Calculated properties

Compound  Space group  Case  Theory  Remark  A(¹¹⁵In) principal value (smallest in magnitude) [MHz]  Intermediate-magnitude principal value of the ¹¹⁵In hyperfine tensor [MHz]  Largest-magnitude principal component of the indium-115 hyperfine interaction [MHz]
InGaZnO4 (IGZO)  #10  point defect F_i, Ga and Zn ordered in rows, charge 0, spin 1/2, about Cs symmetry, nucleus: In with 6 O at 2.16 to 2.25 Å, 5.15 Å from the atom with the most spin  HSE06  the isotropic part lacks core polarization  -7.69  -7.94  -7.97
bixbyite indium oxide  #206  Mg_In–V_O pair, charge +2, spin 1/2, on the In site with 6 O at a mean 2.19 Å, about C1 symmetry, nucleus: In with 6 O at 2.15 to 2.26 Å, 2.26 Å from the atom with the most spin  HSE06  the isotropic part lacks core polarization  -56.8  -57.6  -62.7